DFT results

compound, system, theory, remark, standard Gibbs energy change at 25 °C [kJ/mol]
"the aqueous conversion of [Bi(HO2)2(H2O2)(OH)] (distorted seesaw, singlet, ligand bound by 2 O and 1 OH, protonated at O ×3 and coordinated O) to [Bi(HO2)2(H2O2)(OH)(H2O)] (square pyramidal, singlet, ligand bound by 2 O and 1 OH, protonated at O ×3 and coordinated O)", "balanced by liquid water; ligand, in any protonation state: peroxide", LC-ωPBE-D3(BJ)/SMD//B3LYP-D4 with no outer waters, not checked against measurements, 17.7